Computed values

bixbyite In2O3 [Ia-3], -1.5% (111) biaxial strain by PBEsol -> computed VBM–CBM gap 1.11 eV [measured: unstrained In2O3 (Ia-3): band gap 2.7 eV (300 K, indirect)]